r2SCAN+rVV10, from the optical spectrum run on BaCuSbH (P4/nmm) finished: intraband plasma frequency = 3.54 eV
r2SCAN, from the optical spectrum run on CsNdCuTe3 (R3m) finished: intraband plasma frequency = 1.92 eV